First-principles data

rev-vdW-DF2 predicts that C2 adsorbed on Co/Si-terminated CoSi(100) precovered with 13.7 Si per nm² (1.17 nm² cell) (remark: the surface itself rearranges; the layer rearranges into a higher form than its reference, and a lower one may exist) has a shortest interfacial C–Si bond, adsorbate C to surface Si of 1.87 Å and a C-C bond length of the adsorbed species of 1.40 Å.